Simulation summary

[r²SCAN, initial state alone] Ca2Cu3TaO6 (C2/m, no. 12), element: Ca: average Ca 2p3/2 binding energy in the initial-state approximation = 342.77 eV, range of initial-state Ca 2p3/2 binding energies across sites = 0.00 eV
[r²SCAN, initial state alone] Ca2AgCd3As4 (P-3m1, no. 164), element: Ca: average Ca 2p3/2 binding energy in the initial-state approximation = 344.61 eV, range of initial-state Ca 2p3/2 binding energies across sites = 0.04 eV